Computed values

Mn5Rh2 (space group C2/m) by r2SCAN → K_0 125 GPa
IrMn2 (space group Cmcm) by r2SCAN → K_0 157 GPa
Mg3V2O8 (space group Cmce) by r2SCAN → K_0 121 GPa
Al5Pd2Zr (space group I4/mmm) by r2SCAN → K_0 130 GPa
Ge2Pd5Tb2 (space group P4/mmm) by r2SCAN → K_0 132 GPa
Cu3PSSe3 (space group Cm) by r2SCAN → K_0 76 GPa
double perovskite Ba2NbO6Sc (space group Fm-3m) by r2SCAN → K_0 160 GPa
As4BeGe2Zn (space group I-4) by r²SCAN+rVV10 → K_0 76 GPa
In2Lu (space group Cmmm) by r²SCAN+rVV10 → K_0 68 GPa
beta-hafnium nitride bromide by r²SCAN+rVV10 → K_0 58 GPa
ThMo2Ge2C (space group P4/mbm) by r²SCAN+rVV10 → K_0 173 GPa
Ca2Pd2Bi (space group Immm) by r2SCAN → K_0 66 GPa
Cu7Ag2 (space group I4/mmm) by r2SCAN → K_0 141 GPa
Pt15Se16W (space group Fmm2) by r2SCAN → K_0 103 GPa
Al2Ba5Sb6 (space group Pbam) by r²SCAN+rVV10 → K_0 35 GPa
BaLa4O6 (space group Cmcm) by r2SCAN → K_0 107 GPa
CdLiNaO2 (space group P3m1) by r2SCAN → K_0 77 GPa
NdMnO4 (space group I41/amd) by r2SCAN → K_0 125 GPa
CdCu2In2Se5 (space group Cm) by r²SCAN+rVV10 → K_0 62 GPa
Ge2Mn13 (space group P-3m1) by r2SCAN → K_0 83 GPa
Ti3Co4Ga (space group R-3m) by PBEsol → K_0 188 GPa
CrO6PdTi (space group P42nm) by r²SCAN+U → K_0 234 GPa
MoNCl3 (molybdenum nitride trichloride) (space group P-1) by r²SCAN+D4 → K_0 12 GPa
MgZn2Se3 (space group Imm2) by r²SCAN+rVV10 → K_0 61 GPa
GaMn5Rh6 (space group Cmmm) by r2SCAN → K_0 182 GPa
AlBa2Si (space group Amm2) by r2SCAN → K_0 29 GPa
ZrSnTe (space group P4/nmm) by r²SCAN+rVV10 → K_0 92 GPa
LaPdTl (space group P-62m) by r2SCAN → K_0 79 GPa
Al3LiRh4 (space group I4/mmm) by r2SCAN → K_0 188 GPa
SnTi6Zn (space group P-6m2) by r2SCAN → K_0 109 GPa
BiTeZr3 (space group P21/m) by r²SCAN+rVV10 → K_0 78 GPa
B6Cr2Li (space group P6/mmm) by r2SCAN → K_0 164 GPa